Simulation summary

[r2SCAN] corundum-type vanadium sesquioxide (R-3c, rhombohedral): largest site-resolved magnetic moment = 1.42 μ_B, μ_0M_s = 0.00 T, magnitude of the spin polarisation P at the Fermi energy = 0.0 %, magnetic energy difference ΔE = E_other − E_FM (lowest-energy other order) = -15 meV per magnetic atom; vs experiment: ordered moment 1.2 μB (for V)
[r2SCAN] tetragonal CoFeB (P4/mbm, tetragonal): largest site-resolved magnetic moment = 2.47 μ_B, μ_0M_s = 1.64 T, magnitude of the spin polarisation P at the Fermi energy = 70 %
[r2SCAN] tetragonal CuNpPO (P4/nmm, tetragonal): largest site-resolved magnetic moment = 2.81 μ_B, μ_0M_s = 0.00 T, magnitude of the spin polarisation P at the Fermi energy = 0.0 %, magnetic energy difference ΔE = E_other − E_FM (lowest-energy other order) = -7 meV per magnetic atom
[r2SCAN] tetragonal W2EuSi2N (P4/mmm, tetragonal): largest site-resolved magnetic moment = 6.61 μ_B, μ_0M_s = 0.82 T, magnitude of the spin polarisation P at the Fermi energy = 33 %, magnetic energy difference ΔE = E_other − E_FM (lowest-energy other order) = 7 meV per magnetic atom
[r2SCAN+U] orthorhombic manganese(III) fluoride (Cmmm, orthorhombic): largest site-resolved magnetic moment = 3.46 μ_B, μ_0M_s = 0.77 T, magnitude of the spin polarisation P at the Fermi energy = 100 %, magnetic energy difference ΔE = E_other − E_FM (lowest-energy other order) = 20 meV per magnetic atom; vs experiment: MnF3 (monoclinic, C2/c): ordered moment 4 μB (for Mn, neutron diffraction)
[HSE06] trigonal Gd2CF2 (P-3m1, trigonal): largest site-resolved magnetic moment = 6.93 μ_B, μ_0M_s = 0.00 T, magnetic energy difference ΔE = E_other − E_FM (lowest-energy other order) = -3 meV per magnetic atom
[r2SCAN+U] monoclinic FeLi3O4 (C2, monoclinic): largest site-resolved magnetic moment = 3.32 μ_B, μ_0M_s = 0.26 T
[r2SCAN] orthorhombic TcMnO4 (Cmmm, orthorhombic): largest site-resolved magnetic moment = 2.42 μ_B, μ_0M_s = 0.00 T, magnetic energy difference ΔE = E_other − E_FM (lowest-energy other order) = -118 meV per magnetic atom